r2SCAN+rVV10 predicts that B$_{26}$Be$_{2}$HfMg$_{3}$ (P$\bar{1}$) has a net magnetization of 0.00 μB/atom.
r2SCAN+rVV10 gives C$_{3}$Nb$_{4}$Tl$_{2}$ (P$\bar{3}$m1) a cell volume per atom of 14.9 A^3/atom.
DD-r2SCANH with spin-orbit coupling predicts that AsHg$_{2}$K$_{12}$Te$_{5}$ (R$\bar{3}$m) has a minimum direct energy gap less the fundamental gap with the dielectric-dependent hybrid DD-r²SCANH of 0.00 eV.
PBEsol predicts that CsK$_{2}$ (Fd$\bar{3}$m) has a ΔE$_{f}$ of 0.00 eV per atom.
r²SCAN predicts that CsSbScTeZr$_{2}$ (P4mm) has an incompressibility of 49 GPa.
r²SCAN gives Ni$_{2}$PtSi$_{6}$ (Immm) a volumetric mass density of 6.32 g/cm³, an E$_{coh}$ of 5.14 eV per atom and a density of states at the Fermi level of 0.273 per eV per atom.
r²SCAN gives Pt$_{12}$YZn$_{3}$ (Im$\bar{3}$m) an incompressibility of 218 GPa.
r2SCAN+rVV10 gives Ag$_{2}$BeS$_{3}$SeSi (Pc) a ΔE$_{f}$ of -0.60 eV per atom.
HSE06 gives BiInO$_{3}$ (Pnma) a theoretical minimum direct band gap of 3.25 eV.
LDA gives LaPd3S4 (Pm-3n) a net magnetization of 0.00 μB/atom.
r²SCAN gives NpB2C (R-3m) a ΔE$_{f}$ of -0.51 eV per atom.
r²SCAN gives KO$_{6}$SbSr$_{3}$ (C2/c) a volumetric mass density of 4.97 g/cm³ and an E$_{coh}$ of 4.84 eV per atom.
PBEsol gives CHgTa$_{2}$ (P$\bar{3}$m1) a ΔE$_{f}$ of -0.44 eV per atom.
r2SCAN+U+rVV10 predicts that zinc-blende CoO (F-43m) has a net magnetization of 0.00 μB/atom.
HSE06 gives La$_{15}$O$_{24}$Tl (R$\bar{3}$) a theoretical minimum direct band gap of 3.84 eV and a theoretical E$_{gap}$ with SO coupling of 3.69 eV.
r2SCAN+rVV10 predicts that Ca$_{7}$I$_{24}$Li$_{2}$Na$_{2}$Rb$_{4}$Sr (P1) (remark: with most of the surface rearranged) has an area fraction of the dominant facet family in the Wulff shape of 57 %.